Computed values

crystal & case & theory & remark & energy of the transition state less that on the clean surface, both relative to the gas [eV] \\
\hline
MoBr4* + Si* → MoBr3* + SiBr* over Mo(110) at an Si precoverage of 10.7 per nm² & surface cell area 1.12 nm² & optB88-vdW//rev-vdW-DF2 & the same calculation in rev-vdW-DF2 missed its lab check on clean surfaces' barriers; the clean surface was searched harder than the layer; the clean surface's value is doubtful & 3.07 \\
step Ir(acac)3* → Ir(CH3C(O)CC(CH3)O)(acac)2* + H* on the (111) face of iridium precovered by 15.5 Zn atoms per nm² & 1.61 nm² cell, acac: acetylacetonate & rev-vdW-DF2 & this method missed its lab check on clean surfaces' barriers; the barrier may be too high, as the path starts above the reactants' lowest state; it binds differently on the clean surface & 3.76 \\